Calculated properties

[r2SCAN] FeCoSi2 (P21): daylight transmittance at a film thickness of 10 nm = 26 %, plasmonic quality factor −ε_1/ε_2 at 633 nm = 0.00, optical reflectivity at a wavelength of 633 nm = 43 %, reflectivity difference ΔR between polarisations at λ = 633 nm = 2 points, imaginary part of the interband dielectric function averaged over 800–2500 nm = 20.0, average C_abs/V of a small sphere in water (λ = 700–1350 nm) = 4.02 μm² per μm³
[r2SCAN] tetragonal Hg2GeSiAs4 (I-4, tetragonal): daylight transmittance at a film thickness of 10 nm = 31 %, plasmonic quality factor −ε_1/ε_2 at 633 nm = 0.00, optical reflectivity at a wavelength of 633 nm = 45 %, reflectivity difference ΔR between polarisations at λ = 633 nm = 6 points, a* minus b* in the CIE L*a*b* colour space = 9.7
[r2SCAN+rVV10] monoclinic Cu2ZrTe3 (C2/m, monoclinic): daylight transmittance at a film thickness of 10 nm = 33 %, plasmonic quality factor −ε_1/ε_2 at 633 nm = 0.00, optical reflectivity at a wavelength of 633 nm = 40 %, reflectivity difference ΔR between polarisations at λ = 633 nm = 3 points, imaginary part of the interband dielectric function averaged over 800–2500 nm = 5.9, average C_abs/V of a small sphere in water (λ = 700–1350 nm) = 2.69 μm² per μm³
[r2SCAN] rhombohedral La4Ir2Se (R-3m, rhombohedral): daylight transmittance at a film thickness of 10 nm = 52 %, plasmonic quality factor −ε_1/ε_2 at 633 nm = 0.00, optical reflectivity at a wavelength of 633 nm = 34 %, reflectivity difference ΔR between polarisations at λ = 633 nm = 2 points
[r2SCAN] rhombohedral Sb10S3 (R-3m, rhombohedral): daylight transmittance at a film thickness of 10 nm = 12 %, plasmonic quality factor −ε_1/ε_2 at 633 nm = 0.00, optical reflectivity at a wavelength of 633 nm = 59 %, reflectivity difference ΔR between polarisations at λ = 633 nm = 7 points, imaginary part of the interband dielectric function averaged over 800–2500 nm = 21.9, average C_abs/V of a small sphere in water (λ = 700–1350 nm) = 2.5 μm² per μm³
[r2SCAN+rVV10] stannite Cu2CdSnSe4 (I-42m, tetragonal): daylight transmittance at a film thickness of 10 nm = 62 %, plasmonic quality factor −ε_1/ε_2 at 633 nm = 0.00, optical reflectivity at a wavelength of 633 nm = 25 %, reflectivity difference ΔR between polarisations at λ = 633 nm = 4 points, a* minus b* in the CIE L*a*b* colour space = 1.4
[r2SCAN] cubic ZnCr2Te4 (Fd-3m, cubic): daylight transmittance at a film thickness of 10 nm = 35 %, plasmonic quality factor −ε_1/ε_2 at 532 nm = 0.00, optical reflectivity at a wavelength of 532 nm = 40 %, reflectivity difference ΔR between polarisations at λ = 532 nm = 0 points
[r2SCAN+rVV10] orthorhombic HfTe5 (Cmcm, orthorhombic): daylight transmittance at a film thickness of 10 nm = 47 %, plasmonic quality factor −ε_1/ε_2 at 633 nm = 0.00, optical reflectivity at a wavelength of 633 nm = 48 %, reflectivity difference ΔR between polarisations at λ = 633 nm = 33 points
[r2SCAN] ScFeGe (P-62m): daylight transmittance at a film thickness of 10 nm = 26 %, plasmonic quality factor −ε_1/ε_2 at 633 nm = 0.00, optical reflectivity at a wavelength of 633 nm = 47 %, reflectivity difference ΔR between polarisations at λ = 633 nm = 2 points, imaginary part of the interband dielectric function averaged over 800–2500 nm = 38.1, average C_abs/V of a small sphere in water (λ = 700–1350 nm) = 5.5 μm² per μm³
[r2SCAN+rVV10] tetragonal Hg4Te3S (P-4m2, tetragonal): daylight transmittance at a film thickness of 10 nm = 42 %, plasmonic quality factor −ε_1/ε_2 at 633 nm = 0.00, optical reflectivity at a wavelength of 633 nm = 37 %, reflectivity difference ΔR between polarisations at λ = 633 nm = 2 points, a* minus b* in the CIE L*a*b* colour space = -1.8
[r2SCAN+rVV10] orthorhombic HfSe5 (Cmcm, orthorhombic): daylight transmittance at a film thickness of 10 nm = 39 %, plasmonic quality factor −ε_1/ε_2 at 633 nm = 0.00, optical reflectivity at a wavelength of 633 nm = 47 %, reflectivity difference ΔR between polarisations at λ = 633 nm = 36 points
[r2SCAN+rVV10] V3Te4 (C2/m): daylight transmittance at a film thickness of 10 nm = 37 %, plasmonic quality factor −ε_1/ε_2 at 633 nm = 0.00, optical reflectivity at a wavelength of 633 nm = 38 %, reflectivity difference ΔR between polarisations at λ = 633 nm = 5 points, imaginary part of the interband dielectric function averaged over 800–2500 nm = 11.6, average C_abs/V of a small sphere in water (λ = 700–1350 nm) = 4.8 μm² per μm³
[r2SCAN] tetragonal Ag2CuAsSe4 (I-4, tetragonal): daylight transmittance at a film thickness of 10 nm = 56 %, plasmonic quality factor −ε_1/ε_2 at 633 nm = 0.00, optical reflectivity at a wavelength of 633 nm = 24 %, reflectivity difference ΔR between polarisations at λ = 633 nm = 5 points, a* minus b* in the CIE L*a*b* colour space = 7.9
[r2SCAN+rVV10] AgSn2As3 (Cc): daylight transmittance at a film thickness of 10 nm = 39 %, plasmonic quality factor −ε_1/ε_2 at 633 nm = 0.00, optical reflectivity at a wavelength of 633 nm = 38 %, reflectivity difference ΔR between polarisations at λ = 633 nm = 4 points
[r2SCAN] hexagonal CaCdGe (P-62m, hexagonal): daylight transmittance at a film thickness of 10 nm = 15 %, plasmonic quality factor −ε_1/ε_2 at 300 nm = 0.6319, optical reflectivity at a wavelength of 300 nm = 58 %, reflectivity difference ΔR between polarisations at λ = 300 nm = 4 points
[r2SCAN+rVV10] Hg4Te2SeS (I-42m): daylight transmittance at a film thickness of 10 nm = 46 %, plasmonic quality factor −ε_1/ε_2 at 633 nm = 0.00, optical reflectivity at a wavelength of 633 nm = 34 %, reflectivity difference ΔR between polarisations at λ = 633 nm = 5 points
[r2SCAN+rVV10] monoclinic In6Se7 (P21/m, monoclinic): daylight transmittance at a film thickness of 10 nm = 41 %, plasmonic quality factor −ε_1/ε_2 at 633 nm = 0.00, optical reflectivity at a wavelength of 633 nm = 36 %, reflectivity difference ΔR between polarisations at λ = 633 nm = 4 points, imaginary part of the interband dielectric function averaged over 800–2500 nm = 1.5, average C_abs/V of a small sphere in water (λ = 700–1350 nm) = 1.13 μm² per μm³
[r2SCAN+rVV10] trigonal HfTeS (P3m1, trigonal): daylight transmittance at a film thickness of 10 nm = 45 %, plasmonic quality factor −ε_1/ε_2 at 633 nm = 0.13, optical reflectivity at a wavelength of 633 nm = 54 %, reflectivity difference ΔR between polarisations at λ = 633 nm = 31 points, imaginary part of the interband dielectric function averaged over 800–2500 nm = 5.6, average C_abs/V of a small sphere in water (λ = 700–1350 nm) = 1.5 μm² per μm³
[r2SCAN] tetragonal Hg2SnSiAs4 (I-4, tetragonal): daylight transmittance at a film thickness of 10 nm = 32 %, plasmonic quality factor −ε_1/ε_2 at 633 nm = 0.00, optical reflectivity at a wavelength of 633 nm = 44 %, reflectivity difference ΔR between polarisations at λ = 633 nm = 5 points, a* minus b* in the CIE L*a*b* colour space = 5.3
[r2SCAN+rVV10] BaSnSb2 (P21/m): daylight transmittance at a film thickness of 10 nm = 18 %, plasmonic quality factor −ε_1/ε_2 at 1550 nm = 0.00, optical reflectivity at a wavelength of 1550 nm = 48 %, reflectivity difference ΔR between polarisations at λ = 1550 nm = 25 points
[r2SCAN+rVV10] Cu2ZnSnTe3Se (Cm): daylight transmittance at a film thickness of 10 nm = 53 %, plasmonic quality factor −ε_1/ε_2 at 633 nm = 0.00, optical reflectivity at a wavelength of 633 nm = 28 %, reflectivity difference ΔR between polarisations at λ = 633 nm = 1 points, imaginary part of the interband dielectric function averaged over 800–2500 nm = 6.4, average C_abs/V of a small sphere in water (λ = 700–1350 nm) = 4.4 μm² per μm³
[r2SCAN] orthorhombic HfMnGe (Pnma, orthorhombic): daylight transmittance at a film thickness of 10 nm = 24 %, plasmonic quality factor −ε_1/ε_2 at 633 nm = 0.00, optical reflectivity at a wavelength of 633 nm = 50 %, reflectivity difference ΔR between polarisations at λ = 633 nm = 8 points, imaginary part of the interband dielectric function averaged over 800–2500 nm = 32.9, average C_abs/V of a small sphere in water (λ = 700–1350 nm) = 4.7 μm² per μm³
[r2SCAN] tetragonal Sr5Ge2Bi (I4/mcm, tetragonal): daylight transmittance at a film thickness of 10 nm = 26 %, plasmonic quality factor −ε_1/ε_2 at 633 nm = 0.00, optical reflectivity at a wavelength of 633 nm = 40 %, reflectivity difference ΔR between polarisations at λ = 633 nm = 2 points, imaginary part of the interband dielectric function averaged over 800–2500 nm = 5.7, average C_abs/V of a small sphere in water (λ = 700–1350 nm) = 3.13 μm² per μm³